We ran r²SCAN with HSE06 band edges + a polaron self-interaction correction on a Ta-on-Li substitution in ferroelectric LiNbO3 (remark: a charge may not be stable) and found that its zero-phonon line energy E_ZPL for capture of a hole by the defect with charge +3 is 4.08 eV, its dFC (hole capture, initial charge state +3) is 0.81 eV, its avg. phonon energy (h⁺ capture at q = +3) is 91 meV, its Huang–Rhys factor (lower bound) for hole capture in the +3 charge state is 8.9, its classical hole capture barrier from the configuration coordinate diagram (initial charge +3) is 3.32 eV and its emission linewidth at room temperature for hole capture by the +3 charge state is 0.66 eV. When a Zr-on-Al substitution in zinc-blende AlAs (space group No. 216) is calculated with DD-RSH-CAM (remark: this method missed its lab check on levels), the zero-phonon line energy E_ZPL for capture of a hole by the defect with charge 0 is 1.60 eV, the dFC (hole capture, initial charge state 0) is 0.13 eV, the avg. phonon energy (h⁺ capture at q = 0) is 43 meV, the Huang–Rhys factor (lower bound) for hole capture in the 0 charge state is 3.0, the classical hole capture barrier from the configuration coordinate diagram (initial charge 0) is 4.14 eV and the vertical emission energy for radiative hole capture by the 0 state is 1.47 eV. We ran r²SCAN with HSE06 band edges on an As-on-O substitution in zircon (ZrSiO4) (remark: this method missed its lab check on levels) and found that its zero-phonon line energy E_ZPL for capture of a hole by the defect with charge -1 is 4.12 eV, its dFC (hole capture, initial charge state -1) is 1.02 eV, its avg. phonon energy (h⁺ capture at q = -1) is 64 meV, its Huang–Rhys factor (lower bound) for hole capture in the -1 charge state is 16.1, its classical hole capture barrier from the configuration coordinate diagram (initial charge -1) is 2.34 eV and its emission linewidth at room temperature for hole capture by the -1 charge state is 0.65 eV. When an O-on-N substitution in monoclinic ordered In0.125Al0.875N (space group No. 8) (ordered alloy, Wyckoff position 4b coordinated by 3 Al and 1 In atoms at 1.92 Å on average) is calculated with HSE (remark: a lower state may be missing; a charge may not be stable; this method missed its lab check on levels), the zero-phonon line energy E_ZPL for capture of a hole by the defect with charge 0 is 4.22 eV, the dFC (hole capture, initial charge state 0) is 1.05 eV, the avg. phonon energy (h⁺ capture at q = 0) is 67 meV, the Huang–Rhys factor (lower bound) for hole capture in the 0 charge state is 15.8, the classical hole capture barrier from the configuration coordinate diagram (initial charge 0) is 2.37 eV and the vertical emission energy for radiative hole capture by the 0 state is 3.16 eV.